r2SCAN+U run on Ca3Mg2V3O12 (#142) finished: heat of formation = -2.99 eV atom⁻¹
r2SCAN+rVV10 run on PdC10N2H8Cl4 (#2) finished: heat of formation = -0.15 eV atom⁻¹
r2SCAN run on LaVS3 (#62) finished: heat of formation = -1.88 eV atom⁻¹
r2SCAN run on Ge13Si16P3 (#1) finished: heat of formation = 0.06 eV atom⁻¹
r2SCAN+rVV10 run on rock-salt HgPo finished: heat of formation = 0.01 eV atom⁻¹
r2SCAN run on RuCuGa2 (#67) finished: heat of formation = -0.28 eV atom⁻¹
r2SCAN run on ScMg3 (#221) finished: heat of formation = -0.03 eV atom⁻¹
r2SCAN run on MnNiCu14 (#38) finished: heat of formation = 0.00 eV atom⁻¹
r2SCAN run on NaCl3 (#223) finished: heat of formation = -0.78 eV atom⁻¹
r2SCAN+rVV10 run on CaEuAsCl (#160) finished: heat of formation = -1.95 eV atom⁻¹
r2SCAN run on UAu2Al (Pnma) finished: heat of formation = -0.47 eV atom⁻¹
r2SCAN run on SrSnO3 (#127) finished: heat of formation = -2.47 eV atom⁻¹
r2SCAN run on Mg2TaCo5B2 (P4/mbm) finished: heat of formation = -0.14 eV atom⁻¹
r2SCAN run on Ca2RuOsO6 (#11) finished: heat of formation = -2.04 eV atom⁻¹
r2SCAN run on Ca2Cu9Zn3 (#21) finished: heat of formation = -0.10 eV atom⁻¹
r2SCAN run on La2Ga5Al3 (#72) finished: heat of formation = -0.52 eV atom⁻¹